First-principles data

When CsCl-type LiPd is calculated with PET-OMat-S (machine-learned potential) (remark: without LO-TO splitting), the top zone-centre optical mode is 366 cm-1.
We ran PW91 on CoAg (Cmmm) (on the lattice of CoCu) and found that its density of electronic states g(E) within roughly 0.2 eV on either side of the Fermi level is 0.868 states/eV per atom, its DOS spin polarization near EF is -70.84 % and its largest local magnetic moment (spin contribution) is 1.509 Bohr magnetons.